Calculated properties

We ran PBEsol+DMFT on a neutral Ge vacancy (10-fold site) in orthorhombic ordered TiSi$_{0.5}$Ge$_{1.5}$ [C222] (36-atom cell) and found that its largest long-lived d-shell local moment in the paramagnetic state is 0.130 μ_B and its highest instantaneous on-site magnetic moment of the d electrons is 1.643 μ_B.

We ran MACE-MPA-0 (machine-learned potential) on Co substituting for Fe in rhombohedral AlIrFeMn [R3m] (1 in 8) and found that its substitution energy E$_{sub}$ is -0.37 eV.